Simulation summary

* HCOOH* → COOH* + H* step on the (0001) facet of Ru precovered with 1.3 DMPD per nm², 1.59 nm² cell, dmpd: 2,4-dimethylpentadienyl: harmonic transition-state theory on optB88-vdW//rev-vdW-DF2 (remark: the same calculation in rev-vdW-DF2 missed its lab check on clean surfaces' barriers; the saddle has no imaginary mode on a rigid slab) log₁₀ of the forward rate constant kf (s⁻¹) at 200 °C 9.0, log₁₀ of the forward rate constant kf (s⁻¹) at 300 °C 9.6, log₁₀ of the forward rate constant kf (s⁻¹) at 400 °C 10.0, base-10 logarithm of the per-site reverse rate constant in s⁻¹ at 300 °C and unit coverages 3.7
* the reaction Hf(N(CH3)2)3Cp(NH)* + H* → Hf(N(CH3)2)2Cp(NH)* + HN(CH3)2* on Hf/N-terminated HfN(100): harmonic transition-state theory on r2SCAN+rVV10//rev-vdW-DF2 (remark: the same calculation in rev-vdW-DF2 missed its lab check on barriers; a much lower path may exist; only an estimate, as no saddle converged) log10 of the forward rate coefficient in s⁻¹ per surface site at 200 °C, for unit coverages of the reactants -9.5, log10 of the forward rate coefficient in s⁻¹ per surface site at 300 °C, for unit coverages of the reactants -5.6, log10 of the forward rate coefficient in s⁻¹ per surface site at 400 °C, for unit coverages of the reactants -2.9, base-10 logarithm of the per-site reverse rate constant in s⁻¹ at 300 °C and unit coverages -1.5
* hydrogen loss from adsorbed SiH2CH2CHCH2 (SiH2CH2CHCH2* → SiHCH2CHCH2* + H*) on the Ni/Si-terminated NiSi(010) slab with bulk axes b < a < c: harmonic transition-state theory on RPBE//rev-vdW-DF2 log₁₀ of the forward rate constant kf (s⁻¹) at 200 °C 11.3, log₁₀ of the forward rate constant kf (s⁻¹) at 300 °C 11.7, log₁₀ of the forward rate constant kf (s⁻¹) at 400 °C 12.0, base-10 logarithm of the per-site reverse rate constant in s⁻¹ at 300 °C and unit coverages 9.3
* reaction Rh(acac)(CO)2* → Rh(CH3C(O)CHC(CH2)O)(CO)2* + H* on Rh(211) precovered with 1.7 acac per nm², 1.78 nm² cell, acac: acetylacetonate: harmonic transition-state theory on optB88-vdW//rev-vdW-DF2 (remark: the same calculation in rev-vdW-DF2 missed its lab check on clean surfaces' barriers; may be too fast, as any rise to the separated fragments isn't counted) log₁₀ of the forward rate constant kf (s⁻¹) at 200 °C 0.9, log₁₀ of the forward rate constant kf (s⁻¹) at 300 °C 2.8, log₁₀ of the forward rate constant kf (s⁻¹) at 400 °C 4.2
* surface reaction Ru(CH3)Cl3(ads) + H(ads) → RuCl3(ads) + CH4(ads) on Al/Ru-terminated RuAl(110): harmonic transition-state theory on RPBE//rev-vdW-DF2 (remark: the saddle is only one stage's, and another may be higher; DFT didn't follow the whole path) log10 of the forward rate coefficient in s⁻¹ per surface site at 200 °C, for unit coverages of the reactants 4.0, log10 of the forward rate coefficient in s⁻¹ per surface site at 300 °C, for unit coverages of the reactants 5.7, log10 of the forward rate coefficient in s⁻¹ per surface site at 400 °C, for unit coverages of the reactants 6.9, base-10 logarithm of the per-site reverse rate constant in s⁻¹ at 300 °C and unit coverages 7.5
* elementary step SiH4* + F* ⟶ SiH3* + HF* on F-precovered Ir(211) at 12.8 F per nm², 1.09 nm² cell: harmonic transition-state theory on optB88-vdW//rev-vdW-DF2 (remark: the same calculation in rev-vdW-DF2 missed its lab check on clean surfaces' barriers; the layer rearranges into a higher form than its reference, and a lower one may exist; a pose with a barely broken bond is lower; an adsorbed state may be short-lived; it may split as it lands) log10 of the forward rate coefficient in s⁻¹ per surface site at 200 °C, for unit coverages of the reactants 6.4, log10 of the forward rate coefficient in s⁻¹ per surface site at 300 °C, for unit coverages of the reactants 7.6, log10 of the forward rate coefficient in s⁻¹ per surface site at 400 °C, for unit coverages of the reactants 8.4
* decomposition of surface-bound CH3CH2I to surface-bound CH2CH2I and H on Mo(110) with 1.7 coadsorbed C6H6 per nm², 1.75 nm² cell: harmonic transition-state theory on optB88-vdW//rev-vdW-DF2 (remark: the same calculation in rev-vdW-DF2 missed its lab check on clean surfaces' barriers; the saddle is mainly another motion than the bond's breaking; may be too fast, as any rise to the separated fragments isn't counted; a reactant or product has no intact minimum; further bonds break past the saddle) log₁₀ of the forward rate constant kf (s⁻¹) at 200 °C 13.0, log₁₀ of the forward rate constant kf (s⁻¹) at 300 °C 12.9, log₁₀ of the forward rate constant kf (s⁻¹) at 400 °C 12.9
* reaction SiH3N(CH3)2* → N(CH3)2* + SiH3* on Ni-terminated δ-Ni2Si(100) (axes b < a < c) precovered with 2.9 PF3 per nm², 1.05 nm² cell: harmonic transition-state theory on optB88-vdW//rev-vdW-DF2 (remark: the same calculation in rev-vdW-DF2 missed its lab check on clean surfaces' barriers; the layer rearranges into a higher form than its reference, and a lower one may exist; an adsorbed state may be short-lived; it may split as it lands; may be too fast, as any rise to the separated fragments isn't counted) log₁₀ of the forward rate constant kf (s⁻¹) at 200 °C 4.2, log₁₀ of the forward rate constant kf (s⁻¹) at 300 °C 5.7, log₁₀ of the forward rate constant kf (s⁻¹) at 400 °C 6.8
* cyclo[CH2CH2CH2CH2CH2]* → cyclo[CH2CH2CH2CH2CH]* + H* on the Al-terminated D0_23-ZrAl3(110) surface: harmonic transition-state theory on r2SCAN+rVV10//rev-vdW-DF2 (remark: the same calculation in rev-vdW-DF2 missed its lab check on barriers) log₁₀ of the forward rate constant kf (s⁻¹) at 200 °C -0.4, log₁₀ of the forward rate constant kf (s⁻¹) at 300 °C 1.8, log₁₀ of the forward rate constant kf (s⁻¹) at 400 °C 3.3, base-10 logarithm of the per-site reverse rate constant in s⁻¹ at 300 °C and unit coverages 3.4, common logarithm of the reaction probability per molecule striking the surface from the gas at 300 °C -10.7
* CF3(ads) → CF2(ads) + F(ads) on the Pt(111) surface: harmonic transition-state theory on optB88-vdW//rev-vdW-DF2 (remark: the same calculation in rev-vdW-DF2 missed its lab check on barriers) log₁₀ of the forward rate constant kf (s⁻¹) at 200 °C 4.3, log₁₀ of the forward rate constant kf (s⁻¹) at 300 °C 5.8, log₁₀ of the forward rate constant kf (s⁻¹) at 400 °C 6.8, base-10 logarithm of the per-site reverse rate constant in s⁻¹ at 300 °C and unit coverages 11.3
* reaction ZrCpCl3* + SiCl3* → ZrCpCl2* + SiCl4* on Si-terminated ZrSi2(021) (axes c < a < b): harmonic transition-state theory on RPBE//rev-vdW-DF2 (remark: only an estimate, as no saddle converged; further bonds break past the saddle) log10 of the forward rate coefficient in s⁻¹ per surface site at 200 °C, for unit coverages of the reactants 1.6, log10 of the forward rate coefficient in s⁻¹ per surface site at 300 °C, for unit coverages of the reactants 3.5, log10 of the forward rate coefficient in s⁻¹ per surface site at 400 °C, for unit coverages of the reactants 4.8, base-10 logarithm of the per-site reverse rate constant in s⁻¹ at 300 °C and unit coverages 6.0
* CF3C(O)CHC(CF)O* → CF2C(O)CHC(CF)O* + F* on Al/Cu-terminated θ-CuAl2(101): harmonic transition-state theory on rev-vdW-DF2 (remark: this method missed its lab check on barriers) log₁₀ of the forward rate constant kf (s⁻¹) at 200 °C 6.7, log₁₀ of the forward rate constant kf (s⁻¹) at 300 °C 7.7, log₁₀ of the forward rate constant kf (s⁻¹) at 400 °C 8.5, base-10 logarithm of the per-site reverse rate constant in s⁻¹ at 300 °C and unit coverages 1.1
* HF* + * → F* + H* on Co/Si-terminated CoSi2(110), with * a surface site: harmonic transition-state theory on rev-vdW-DF2 (remark: this method missed its lab check on barriers) log₁₀ of the forward rate constant kf (s⁻¹) at 200 °C 8.8, log₁₀ of the forward rate constant kf (s⁻¹) at 300 °C 9.2, log₁₀ of the forward rate constant kf (s⁻¹) at 400 °C 9.5, base-10 logarithm of the per-site reverse rate constant in s⁻¹ at 300 °C and unit coverages -0.3, common logarithm of the reaction probability per molecule striking the surface from the gas at 300 °C -2.8
* reaction Pt(CH3)2(CO)2* → Pt(CH2)(CH3)(CO)2* + H* on Si-terminated PtSi(011) (axes b < a < c) precovered with 3.8 N(CH3)2 per nm², 1.58 nm² cell: harmonic transition-state theory on RPBE//rev-vdW-DF2 (remark: may be too fast, as any rise to the separated fragments isn't counted; the reactant is unbound in this method, so this means little) log₁₀ of the forward rate constant kf (s⁻¹) at 200 °C 2.6, log₁₀ of the forward rate constant kf (s⁻¹) at 300 °C 4.4, log₁₀ of the forward rate constant kf (s⁻¹) at 400 °C 5.7
* the reaction CH3NH* → CH3* + NH* on Mo/Si-terminated tetragonal MoSi2(110): harmonic transition-state theory on optB88-vdW//rev-vdW-DF2 (remark: the same calculation in rev-vdW-DF2 missed its lab check on barriers) log₁₀ of the forward rate constant kf (s⁻¹) at 200 °C -2.6, log₁₀ of the forward rate constant kf (s⁻¹) at 300 °C 0.2, log₁₀ of the forward rate constant kf (s⁻¹) at 400 °C 2.2, base-10 logarithm of the per-site reverse rate constant in s⁻¹ at 300 °C and unit coverages -5.6
* Al(CH3)2Cl(ad) → Al(CH3)2(ad) + Cl(ad) on Al/Co-terminated CoAl(110) precovered with CH3 at 6.6 × 10¹⁴ cm⁻², 0.91 nm² cell: harmonic transition-state theory on r2SCAN+rVV10//rev-vdW-DF2 (remark: the same calculation in rev-vdW-DF2 missed its lab check on clean surfaces' barriers; the layer rearranges into a higher form than its reference, and a lower one may exist; an adsorbed state may be short-lived; the barrier may be too high, as the path starts above the reactants' lowest state; the saddle has no imaginary mode on a rigid slab; the slab's lower magnetic state isn't used) log₁₀ of the forward rate constant kf (s⁻¹) at 200 °C 2.6, log₁₀ of the forward rate constant kf (s⁻¹) at 300 °C 4.4, log₁₀ of the forward rate constant kf (s⁻¹) at 400 °C 5.6, base-10 logarithm of the per-site reverse rate constant in s⁻¹ at 300 °C and unit coverages 6.6